Simulation summary

[DFT-HSE06] PtPdV6Si4 in No. 6, under uniaxial strain of -2% in the [010] direction: atomic volume = 13.2 A^3/atom
[EAM (force field)] CoPtNi4 in No. 6: atomic volume = 11.3 A^3/atom
[DFT-r2SCAN] IrNiSi4 in No. 166: atomic volume = 14.2 A^3/atom
[DFT-r2SCAN] TaFe3 in Pm-3m (remark: doubtful): atomic volume = 12.8 A^3/atom
[DFT-r2SCAN] Sr2CaRuO6 in No. 87: atomic volume = 13.5 A^3/atom
[HISS] La5Pb2O12 in No. 12: atomic volume = 16.2 A^3/atom
[PET-OMat-S (machine-learned potential)] Nb4Ru3PtSi8 in No. 121: atomic volume = 15.3 A^3/atom
[Stillinger-Weber (force field)] CdZn4S2Se3 in No. 44, (100)-plane biaxial strain: -1%: atomic volume = 22.4 A^3/atom